Within r2SCAN+rVV10, the reaction Be (adatom) + In (top layer) → Be (top layer) + In (adatom) (an adatom's exchange into the top layer) on clean (11-20) surface of InN (surface cell area 1.40 nm²) (remark: not checked against measurements) is found to have a reaction barrier of 0.62 eV, a reverse reaction barrier measured from an intermediate of 2.85 eV and an overall energy barrier (largest rise from any state to a later one) of 0.62 eV.